Formula & Space group & System & Functional & Mean outward shift of the defect site's first shell of neighbours [Å] & Largest shift of a host atom [Å] \\
\hline
Nb$_2$PtS$_4$Se$_2$ & C2/m, no. 12 & neutral vacant S site ($\mathrm{Va_{S}}$) (next to 3 Nb), 27-atom host supercell & r2SCAN+rVV10 & 0.076 & 0.243 \\